Simulation summary

DFT-r2SCAN predicts that LiGaSi₂N₄ (I-4, No. 82) has a mean sound velocity (Debye average) of 6.22 km/s, a maximum sound velocity over all directions of 10.55 km/s, a min. single-crystal sound speed (all directions) of 4.25 km/s, a longitudinal acoustic impedance of the polycrystalline aggregate of 38.5 MRayl and an amorphous limit of the lattice thermal conductivity at 300 K from the Cahill model of 1.66 W/m-K.